According to a photodiode's simulation (drift-diffusion, with HSE06's gap and AMSET on r2SCAN's bands), Bi2ZnF8 (C2/m) has a photodiode quantum efficiency (QE) at 193 nm of 100 %.